DFT results

zinc-blende AlP (space group F-43m), interstitial F, charge -1, no free-carrier scattering, 1e20 defects/cm³ by HSE06 (partly with r²SCAN force constants) + T-matrix and Boltzmann transport (remark: the same calculation in r2SCAN missed its lab check on dopants that give free carriers; the defect's scattering is probably a little low; rough, as an atom is too loosely held to be harmonic) => lattice thermal conductivity suppression (1 − κ$_{L}$/κ$_{L}$,0) at 300 K 59 %, defect contribution to the thermal resistivity at 300 K 14 m K/kW
clean InP(110), etch step COF2(g) → COF (on 1 P) + F (on 1 In) (COF2 breaking its C-F bond), 1.47 nm² surface cell by rev-vdW-DF2//r²SCAN+rVV10 (remark: not checked against measurements; the path starts from an adduct; the saddle covers only a later part of the step; the saddle covers only part of the step) => E$_{a}$,rev 0.42 eV
the reaction SiF* → F* + Si* on Si-terminated HfSi(210) (axes b < c < a) by rev-vdW-DF2 (remark: not checked against measurements) => ΔE$_{rxn}$ (species adsorbed separately) -0.62 eV
dissociation of adsorbed SiH$_{4}$ to adsorbed SiH$_{3}$ and H on Mo(110) with 1.7 preadsorbed acetylacetonate ligands per nm², 1.75 nm² cell, acac: acetylacetonate by rev-vdW-DF2 (remark: not checked against measurements; the layer rearranges into a higher form than its reference, and a lower one may exist; an adsorbed state may be short-lived; it may split as it lands; the search may have missed a lower arrangement of the layer) => ΔE$_{rxn}$ (species adsorbed separately) -0.62 eV
perovskite BaZrO$_{3}$ with 2 Bi substituting for Ba and 1 Ba vacancy per 8 formula units, zero-stress geometry in P4mm, lowest-energy atomic arrangement found, axes chosen so that a$_{pc}$ ≤ b$_{pc}$ ≤ c$_{pc}$ by DFT-PBEsol (remark: not checked against measurements; includes local shifts around the defects) => polar displacement parallel to a averaged over zirconium sites 0.000 Å, mean Zr polar displacement along the b axis 0.000 Å, average Zr polar off-centering along c 0.121 Å
β-Si3N4(0001) with 6.0 OH and 6.0 NH per nm², C atom (bonded to 3 H and C; C-C 1.53 Å; one of 2 alike) of intact adsorbed AlEt3, coverage 0.67 per nm² by HSE06 ΔSCF on r²SCAN+rVV10 geometries (remark: not checked against measurements; the surface is metastable, as it has a lower form) => ΔBE(C 1s) vs. C bonded to 3 H and C in AlEt3(g) -0.62 eV
ZnO:B (P6₃mc) with [B] = 5.9×10²⁰ cm⁻³ (1.39% of Zn sites), periodic dopants in the neutral charge state, lattice vectors of the r2SCAN-relaxed undoped host, spin-orbit effects omitted by LAK on r²SCAN geometries (remark: not checked against measurements) => Fermi level relative to the conduction band minimum in the rigid-band model of the undoped host with the same number of electrons 0.835 eV, electronic density of states at E$_{F}$ from the undoped band structure, rigidly filled with the same number of conduction electrons 1.4e+21 per eV per cm³
amorphous In-Ga-Zn oxide (In:Ga:Zn = 3:1:2), Zn atom (neighbours O at 1.95, 2.02, 2.03 and 2.04 Å; nearest metal Zn at 3.08 Å; 2.2 Å from the defect) at an O vacancy (charge +2; the missing O was bonded to 2 In and 1 Zn; nearest metals Zn at 2.2 Å, In at 2.6 Å, In at 2.6 Å, Zn at 2.9 Å and In at 3.1 Å) by HSE06 ΔSCF on r²SCAN geometries (remark: not checked against measurements; a learned potential made the glass; without the cell's charged background, about 0.2 eV higher per unit of positive charge) => Zn 2p chemical shift in binding energy, referenced to the average of all Zn sites in the defect-free film 0.55 eV